Calculated properties

When indium replacing titanium in titanium disilicide [Fddd, no. 70] is calculated with RPBE on r2SCAN geometries (remark: not checked against measurements), the E_sol(In), μ_In = E_bulk(In), μ_Ti = E_bulk(Ti) is 4.25 eV.